First-principles data

We ran HSE06 on Cd2SiS4 in I-42m, No. 121 and found that its theoretical band gap Eg is 3.17 eV.

We ran PBE0 on LuGaO3 (lutetium gallium oxide) in P6_3cm, No. 185 and found that its mean atomic volume is 11.9 A^3/atom.

When ordered Mg0.5Cd0.5S in P-4m2, No. 115 is calculated with r2SCAN, the lattice thermal conductivity along the most conductive direction at 300 K (BTE, r2SCAN) is 13.06 W/mK.

When Mn3C (manganese carbide) in Pnma, No. 62 is calculated with r2SCAN, the photon-energy span of the hyperbolic band is 0.00 eV, the CIE 1976 a,b chroma is 1, the CIELAB lightness is 77.6, the a* is -1, the colour coordinate b* is 1 and the smallest principal value of ħω_p is 2.31 eV.